Formula  Space group  System  Method  Remark  Result
non-crystalline TiO₂ with 4.1 surface OH groups per square nanometer  -  aniline adsorbed, slab cell with a surface area of 1.46 nm²  transition-state theory on ωB97M-V//r2SCAN+rVV10  not checked against measurements; one patch of a glass that a learned potential made  Arrhenius Ea for molecular desorption at 250 °C 1.24 eV; lg(k_des/s⁻¹), molecular desorption, T = 150 °C 3.1; lg(k_des/s⁻¹), molecular desorption, T = 250 °C 5.9; lg(k_des/s⁻¹), molecular desorption, T = 350 °C 7.8; lg(k_des/s⁻¹), molecular desorption, T = 450 °C 9.2
gaseous Sb(iPr)Cl2  -  name: dichloro(isopropyl)antimony  ωB97M-V//ωB97X-D3(BJ)  not checked against measurements  IE_v 9.22 eV; adiabatic ionization potential 8.73 eV; electron affinity (adiabatic) 1.59 eV; negative-ion vertical detachment energy 3.34 eV
YRe₄Si₂  P4₂/mnm  r²SCAN geometry  LAK  -  specific Sharvin conductance, (001) plane 0.558 ×10¹⁵ S/m²; specific Sharvin conductance, (100) plane 0.349 ×10¹⁵ S/m²; specific Sharvin conductance, (110) plane 0.328 ×10¹⁵ S/m²; specific Sharvin conductance, (101) plane 0.536 ×10¹⁵ S/m²; specific Sharvin conductance, (111) plane 0.512 ×10¹⁵ S/m²
reaction Ru(CH2CHCHCH2)(PhEt)(g) + 2 (CH3)3CNH2(g) → Ru(s) + 9 C2H4(g) + 2 HCN(g)  -  PhEt: ethylbenzene  CCSD(T) with measured sublimation enthalpies  -  ΔHr at 298 K 8.04 eV
isolated neutral Pd–Os atom pair  -  lowest electronic state found, unrestricted calculation  scalar-relativistic r2SCAN  -  difference between the numbers of majority- and minority-spin electrons at 1.1 Å 2; difference between the numbers of majority- and minority-spin electrons at 1.2 Å 2; difference between the numbers of majority- and minority-spin electrons at 1.3 Å 0.00; difference between the numbers of majority- and minority-spin electrons at 1.4 Å 2; difference between the numbers of majority- and minority-spin electrons at 1.5 Å 2; difference between the numbers of majority- and minority-spin electrons at 1.6 Å 4
the gas-phase dissociative electron attachment e⁻ + ZnCl2(NMe3) → ZnCl2⁻ + NMe3  -  -  ωB97M-V//ωB97X-D3(BJ)  not checked against measurements  thermochemical onset at 0 K -0.03 eV
amorphous ZrSiO4  -  reaction Si-O + H2O → Si-OH + H-O of one molecule with one Si-O bond, at one 1.58 Å bond picked as typical, with the attacked Si bonded to 4 O, and the leaving O to 1 Si and 1 Zr at an angle of 140° to the bond  r2SCAN on r2SCAN+rVV10 geometries  the same calculation in r2SCAN+rVV10 missed its lab check on reaction energies; a learned potential made the glass; other bonds change too; the search is unsure in glasses with a metal; the attacked bond doesn't fully break  net reaction energy E_rxn (reference: molecule in vacuum and empty glass matrix, negative values favorable) 0.59 eV
free-standing (101) slab of tetragonal (P42/nmc) Hf₀.₅Zr₀.₅O₂ with 5 cation layers  -  indices for lattice parameters 3.6, 3.6 and 5.2 Å, cation planes alternately Hf and Zr, 2×1 slab, pristine surfaces  r2SCAN+rVV10  this method missed its lab check  relative change in interlayer spacing from the bulk value for cation layers 1 and 2 (layer 1 at the surface, mean of the two faces) -1.9 %; relative change in interlayer spacing from the bulk value for cation layers 2 and 3 (layer 1 at the surface, mean of the two faces) -0.3 %